Calculated properties

loss of one H atom from adsorbed CHCHCHCHCC to the Rh(100) surface, leaving CCHCHCHCC* and H*; rev-vdW-DF2; C-H distance in the transition state (breaking bond): 1.54 Å; magnitude of the transition state's imaginary frequency (rigid slab): 745 cm-1; net Bader charge on the adsorbate in the transition state: -0.88 e; zero-point correction to the forward barrier: -0.19 eV